Computed values

According to r2SCAN+rVV10, Ba2GaSnAs (P21/m) has an incompressibility of 31 GPa.
At the r²SCAN level, ZnPdNiTi (I-4m2) shows an incompressibility of 175 GPa.